r2SCAN meta-GGA gives a Ga atom (bonded to 4 O; 3.12 Å from the defect) at an O vacancy holding one H (charge +1; as H on metal; the missing O was bonded to 1 In, 2 Ga and 1 Zn; nearest metals Ga at 1.8 Å, Zn at 2.1 Å, In at 2.3 Å, Ga at 2.3 Å and Ga at 3.4 Å) in amorphous InGaZnO4 (remark: not checked against measurements; a learned potential made the glass; without the cell's charged background, about 0.2 eV higher per unit of positive charge; with the core hole its sign may differ) an initial-state ΔBE(Ga 1s) vs. the Ga mean in the defect-free film of -0.22 eV and an initial-state Ga 1s core-level shift (CLS) from the same atom's binding energy in the pristine structure of 0.20 eV.